DFT results

the gas-phase dissociative electron attachment e⁻ + SbEtCl2 → SbCl2⁻ + C2H5 was studied in B2GP-PLYP-D3(BJ)//ωB97X-D3(BJ) (remark: not checked against measurements; a ground state's spin is unsure), where its 0 K thermochemical threshold energy equals 0.55 eV.

Tricarbonyl(cycloheptatriene)molybdenum adsorbed on a full inhibitor layer of ethanol (bound by EtOH + OH* → C2H5O* + H2O; 5.4 per nm²) on amorphous Al2O3 surface with an OH density of 7.2 nm⁻² (1.11 nm² cell, gas at 10 Pa) was studied in transition-state theory on r2SCAN+rVV10 (remark: not checked against measurements; one patch of a glass that a learned potential made; the slab has a lower form; with estimated vibrations), where its log10(equilibrium coverage) of the molecularly adsorbed species at 250 °C, as a fraction of sites and with reactions neglected equals -8.3.

Within B2GP-PLYP-D3(BJ)//ωB97X-D3(BJ), the AlF2⁺ + H + 2e⁻ channel in electron ionization of gaseous AlHF2 (remark: not checked against measurements) is found to have a 0 K thermochemical threshold energy of 12.23 eV.

Within r2SCAN with semicore states, an O atom (bonded to 1 In, 1 Ga and 1 Zn at 1.83 to 2.18 Å) in melt-quenched amorphous InGaZnO4 (quench rate 270 K/ps) (defect-free, quenched sample 7) (remark: such values missed their lab check; a learned potential made the glass) is found to have a ¹⁷O quadrupole coupling constant (C_Q) of -3.67 MHz.

H at the Mo/TiN coincidence phase boundary, (110) plane of Mo against the Ti-terminated (111) plane of TiN (most stable interstitial site, one solute atom per 0.98 nm², matched at 14:13 surface cells, rotated by 0.8°, TiN strained by 0.2% and -2.7%) was studied in DFT (r2SCAN) (remark: not checked against measurements; an idealized interface, with no sites tried inside the TiN), where its segregation energy from interstitial solution in bulk molybdenum (negative when the solute is bound) equals -1.05 eV.

Within transition-state theory on HSE06-D3(BJ)//r2SCAN+rVV10, the reaction N-H* + Ru(EtCp)(NC4H4) → N-Ru(EtCp)* + pyrrole (Ru(EtCp)(NC4H4) = (ethylcyclopentadienyl)(pyrrolyl)ruthenium) at a full inhibitor layer of acetylacetone (enol) (bound by Hacac + NH2* → C5H7O2* + NH3; 3.4 per nm²), less one molecule per cell, on amorphous Si3N4 surface with 4.3 NH2 nm⁻² and 4.3 NH nm⁻² (1.16 nm² cell, gas at 10 Pa) (remark: not checked against measurements; its edge-sharing tetrahedra may be unusually reactive; one patch of a glass that a learned potential made; the slab has a lower form; with estimated vibrations) is found to have an Arrhenius activation energy referenced to the adsorbed state at 250 °C of 2.57 eV, a log10 of the rate constant from the adsorbed state in s⁻¹ at 250 °C of -12.5, a log10 of the rate constant of the reverse reaction in s⁻¹ at 250 °C of 9.8 and a log10 of the reactive sticking probability at 250 °C of -23.7.

An O atom (bonded to 2 In, 1 Ga and 1 Zn at 2.00 to 2.30 Å) in amorphous In-Ga-Zn oxide (In:Ga:Zn = 4:1:1) (defect-free, quenched sample 3) was studied in r2SCAN with semicore states (remark: such values missed their lab check; a learned potential made the glass), where its ¹⁷O quadrupole coupling constant (C_Q) equals 1.67 MHz.

Ca replacing Ru at the I_2 fault, (0001) plane, in ruthenium (Ru) (P63/mmc, no. 194) was studied in DFT (r2SCAN) (remark: not checked against measurements; the reference site may not be converged), where its E_seg at the site nearest the fault plane, negative for binding equals -1.014 eV.

C-site O at the C-core 30° partial (Shockley type, basal plane) in silicon carbide (SiC) (P63mc, no. 186) (4H polytype, Burgers vector 1/3⟨1-100⟩, line along ⟨11-20⟩, glide plane (0001), core structure: glide set, with its core atoms paired along the line, one defect per 12.3 Å of line) was studied in HSE06 on r2SCAN geometries (remark: the same calculation in r2SCAN missed its lab check in Si), where its segregation energy to the dislocation with E_F at VBM + 0.46 eV, sign chosen so that positive means attraction equals 2.04 eV and its segregation energy to the dislocation with E_F at VBM + 2.39 eV, sign chosen so that positive means attraction equals 4.69 eV.

Within r2SCAN+rVV10, a shorted capacitor of wurtzite AlN (0001) between NiO2-ended LaNiO3(001) electrodes (8 cation planes thick, cubic perovskite LaNiO3 strained to fit the film, single domain, at the interface that the polarization points away from) (remark: not checked against measurements; an electrode reconstructed; an interface reacted) is found to have an areal density of N(film)–Ni(electrode) contacts of 12.0 per nm², a closest N(film)···Ni(electrode) contact of 1.75 angstrom, an avg. contact length, film N to electrode Ni of 1.86 angstrom, an areal density of Al(film)–O(electrode) contacts of 24.0 per nm², a closest Al(film)···O(electrode) contact of 1.78 angstrom and an avg. contact length, film Al to electrode O of 1.83 angstrom.

Within HSE06 (partly with r2SCAN force constants) + T-matrix and Boltzmann transport, Li_i in silicon (Si) (charge +1, no free-carrier scattering, 1e20 defects/cm³) (remark: the same calculation in r2SCAN missed its lab check on dopants that give free carriers) is found to have a lattice thermal conductivity at 300 K with defect scattering from force-constant changes only (defect mass neglected) of 148 W/m-K.

the reaction cyclo[C(CH2CH3)(SiH2)CHCHCHCH]* → cyclo[C(CH2CH3)(SiH)CHCHCHCH]* + H* on Ni-terminated δ-Ni2Si(100) (axes b < a < c) was studied in harmonic transition-state theory on rev-vdW-DF2 (remark: this method missed its lab check on barriers), where its lg(k_fwd/s⁻¹) at 200 °C equals 11.7, its lg(k_fwd/s⁻¹) at 300 °C equals 12.0, its lg(k_fwd/s⁻¹) at 400 °C equals 12.3 and its log10 of the reverse reaction rate per site in s⁻¹ at unit coverages and 300 °C equals 11.6.

Within r2SCAN molecular dynamics, the recoil ejection of Cl from the surface of α-quartz SiO2(0001) with 9.7 geminal silanols per nm², then modified (OH replaced by Cl: 0.7 per nm²) (kick along the outward normal to the Cl atom, which has 1 Cl-Si bond to the surface and is outermost, 1.44 nm² cell at 0 K) (remark: not checked against measurements; from the kinematics of one elastic head-on hit from behind, so not a sputtering threshold) is found to have a minimum He projectile energy E_min for the threshold recoil of 16.8 eV, a minimum Ne projectile energy E_min for the threshold recoil of 6.62 eV, a minimum Ar projectile energy E_min for the threshold recoil of 6.14 eV, a minimum Kr projectile energy E_min for the threshold recoil of 7.32 eV, a minimum Xe projectile energy E_min for the threshold recoil of 9.14 eV and an electron beam energy at the knock-on threshold of 90.8 keV.

CH2CH adsorbed at the (011) face of IrSi with Si termination (axis convention b < a < c) was studied in RPBE//rev-vdW-DF2 (remark: the same calculation in rev-vdW-DF2 missed its lab check), where its formation energy relative to CH4(g) and H2(g) equals 2.40 eV.

gaseous V(NH2)2⁻ (quintet, anion of: diamidovanadium) was studied in ωB97X-D3(BJ) (remark: a ground state's spin is unsure; the ion may have a lower form), where its V–N interatomic distance (central atom to ligand) equals 1.986 angstrom and its N–V–N valence angle equals 144 degrees.

copper (Cu) (Fm-3m, no. 225) (under a constant hydrostatic pressure of 4 GPa, in tension along [111], other stresses relaxed, stress and strain counted from the hydrostatic state) was studied in DFT (r2SCAN), where its transverse strain perpendicular to the loading direction and to [1-10] at 1% tensile strain equals -0.3 %, its transverse strain perpendicular to the loading direction and to [1-10] at 2.5% tensile strain equals -0.6 %, its transverse strain perpendicular to the loading direction and to [1-10] at 5% tensile strain equals -1.1 %, its transverse strain perpendicular to the loading direction and to [1-10] at 7.5% tensile strain equals -1.5 % and its transverse strain perpendicular to the loading direction and to [1-10] at 10% tensile strain equals -1.9 %.